DFT results

DFT-PBEsol gives a (001)-oriented surface of Ta₂NbGe₆ in C222 (13.6 Å thin film) a work function of 4.47 eV.
HSEsol gives a (100)-oriented surface of RbCuTe in P4/nmm (11.8 Å thin film) a theoretical band gap of 1.43 eV.
DFT-PBE predicts that a (001)-oriented surface of Zr₂Ag in I4/mmm (18.2 Å thin film) has a surface energy of 2.30 J/m².
DFT-PBE predicts that a (010)-oriented surface of Cd₃SSe₂ in Imm2 (19.1 Å thin film) has an ionization potential of 5.79 eV.
PBEsol+D3 predicts that In substituting for Ge (site 3 of 4) in Ge2SiN4 in Pm (1 in 12) (remark: doubtful: the moment doesn't fit the electron count, so bands are partly filled on this k-mesh) has a net spin moment of the cell of 0.702 μB and a largest spin moment on one atom of 0.189 μB.
DFT-PBEsol predicts that Bi4TeSe in P-3m1 has a density of states within about 0.4 eV of the Fermi level of 0.464 states/eV per atom.
SevenNet-l3i5 (machine-learned potential) predicts that Zr₂S₃O in Pmc2₁ (remark: doubtful: the cell and its end members may not have kept one structure) has an energy of mixing from ZrO2 and ZrS2 in the Pnma structure of 23.55 meV/atom.
DFT-r2SCAN gives a neutral Mo-on-Nb antisite in TaNb₂MoAl₁₂ in Pmmm (relative to the pure elements, supercell of 32 atoms) a defect formation energy of 0.79 eV.
DFT-PBEsol predicts that a (001)-oriented surface of marcasite FeTe₂ in Pnnm (9.6 Å thin film) (remark: doubtful) has a work function of 4.81 eV.
DFT-PBEsol predicts that a neutral Hg-on-Se antisite (site 2 of 4) in Hg4SnGeSe8 in C2 (28-atom cell) has a theoretical widest gap near the Fermi level of 0.225 eV and a theoretical gap between filled and empty levels of 0.088 eV.
DFT-r2SCAN predicts that InGa3P3As in P1 has a volume of 22.1 Å³ per atom.
PBE+D3(BJ) predicts that a 2D sheet of MoSSe in P6₃mc (number of layers: 2) (remark: doubtful) has an electron affinity of 4.94 eV.